Calculated properties

HSE06 hybrid DFT run on BaCdOPo (P63mc), +2.25% biaxial strain in the (10-10) plane finished: theoretical smallest direct gap = 1.280 eV